At the PET-OMat-S (machine-learned potential) level, NaBaCeAsO₆ [F4̄3m] (-1.5% (001) biaxial strain) shows an average volume per atom of 13.7 Å^3/atom.
According to DFT (PBE), HfMg$_2$GeO$_6$ [R3] (+2.25% biaxial strain in the (0001) plane, other dimensions held) (remark: doubtful) has a directional harmonic mean hole mass ⟨1/m$_h$*⟩⁻¹ of 1.151 m₀ and an E$_{strained}$ − E$_{unstrained}$ of 13.58 meV per atom.
According to DFT (PBEsol), Sc7Cl10 [C2/m] (-1.5% biaxial strain in the (001) plane) has a first-shell Sc bond distance (max.) of 2.653 Å and a strain perpendicular to the (001) plane of 1.075 %.
At the DFT (PBEsol) level, Hf2Zr4CB5 [P3m1] (-2% uniaxial strain along [0001]) shows an average volume per atom of 13.8 Å^3/atom.
At the HSE06 hybrid DFT level, SiGe [Pmna] shows a calculated minimum direct band gap of 1.184 eV.
At the PET-OMAD-S+D3(BJ) (machine-learned potential) level, ZrSiC2 [R3m] shows a Hill-averaged shear modulus G$_H$ of 54.71 GPa, a VRH Young's modulus of 147.9 GPa, a C$_{11}$ of 282.0 GPa, a C$_{12}$ of 91.89 GPa, a C$_{13}$ of 105.4 GPa and a C$_{33}$ of 337.0 GPa.
According to DFT-LDA, Se$_5$S [P1] (+1% uniaxial strain along [001]) has a calculated minimum direct band gap of 1.138 eV.
According to DFT (PBEsol), molybdenum mononitride [P6$_3$mc] (at 8 GPa) has an electronic density of states near the Fermi level (within about 0.2 eV) of 0.662 states/eV per atom and a Fermi-surface average of v$_F$ of 3.964 10⁵ m/s.
According to DFT (PBE), AlInNSb [Cm] has an electronic density of states near the Fermi level (within about 0.2 eV) of 0.301 states/eV per atom and a Fermi-surface average of v$_F$ of 5.068 10⁵ m/s.
According to r2SCAN meta-GGA, GaAlP2 [P3m1] (-0.8% uniaxial strain along [0001]) has an average volume per atom of 20.3 Å^3/atom.
At the PBE+D3(BJ) level, Zn$_2$HgTe$_3$ [P6$_3$mc] shows an electron effective mass of 0.04 m₀.
According to r2SCAN meta-GGA, HgZnSSe [R3m] (-3.6% uniaxial strain along [0001]) (remark: without LO-TO splitting) has an ω$_{max}$(Γ) of 279 cm^-1.
According to r2SCAN meta-GGA, Al$_3$CuPt [P3m1] (-1% biaxial strain in the (0001) plane) has an average volume per atom of 15.2 Å^3/atom.
At the HSE06@PBE level, NaKGeAs$_2$ [Ima2] (-0.5% biaxial strain in the (001) plane) shows a calculated band-gap energy of 1.32 eV.
According to r2SCAN meta-GGA, ordered GaAs$_{0.75}$Sb$_{0.25}$ [Cm] (on the lattice of Al4As3Sb) has a mean distance to the closest neighbouring atom of 2.486 Å and a ⟨d⟩ from the Ga site to its 4 NNs of 2.514 Å.
According to PBE+D3, wurtzite beryllia (+2.4% biaxial strain in the (10-10) plane) has an E$_{strained}$ − E$_{unstrained}$ of 11.20 meV per atom and an average in-plane stress (tensile positive) of 11.12 GPa.
At the DFT (PBEsol) level, YAgS$_2$ [R$\bar{3}$m] (on the lattice of NaYS2) shows a C$_{11}$ of 104.7 GPa, a C$_{12}$ of 42.64 GPa, a C$_{13}$ of 28.79 GPa, a C$_{33}$ of 59.88 GPa and a C$_{44}$ of -17.38 GPa.
According to DFT (PBE), ReK$_2$Cl$_3$Br$_3$ [R3m] (+1.5% shear strain between [0001] and [1-100]) has a maximum local spin moment of 2.203 μ_B, an E$_{strained}$ − E$_{unstrained}$ of 0.128 meV per atom and a shear stress τ of 0.085 GPa.
At the SevenNet-0 (machine-learned potential) level, a 2D sheet of gallium(II) telluride (-0.75% uniaxial strain along a shortest lattice vector) shows an E$_{strained}$ − E$_{unstrained}$ of 0.317 meV per atom and a uniaxial stress (tension positive) of -0.364 N/m.
At the PBE+D3(BJ) level, MoWS$_2$Te$_2$ [P$\bar{6}$m2] shows a unit cell dimension a of 3.316 Å, a c of 12.88 Å, a D$_{calc}$ of 8.115 g/cm3, a mean distance to the closest neighbouring atom of 2.571 Å, a smallest first-neighbour distance of tungsten of 2.704 Å and a first-shell W bond distance (max.) of 2.704 Å.
According to PW91, GeSi2 [P3m1] (+2% uniaxial strain along [0001]) has an average volume per atom of 21.8 Å^3/atom.
At the DFT (PBE) level, NbZrPb$_2$O$_6$ [P4/mmm] (-0.75% uniaxial strain along [001]) shows a unit cell dimension a of 4.144 Å, a c of 8.216 Å, a D$_{calc}$ of 8.173 g/cm3, a mean distance to the closest neighbouring atom of 2.219 Å, a smallest first-neighbour distance of lead of 2.916 Å and a first-shell Pb bond distance (max.) of 2.931 Å.
At the DFT (PBE) level, Na2PtO2 [Immm] (+1% uniaxial strain along [001]) (remark: without LO-TO splitting) shows an ω$_{max}$(Γ) of 526 cm^-1.
At the DFT (PBE) level, NiCoFe$_2$B$_4$ [Pm] (-1% biaxial strain in the (001) plane) shows a first-shell Fe bond distance (max.) of 2.138 Å and a strain perpendicular to the (001) plane of 1.274 %.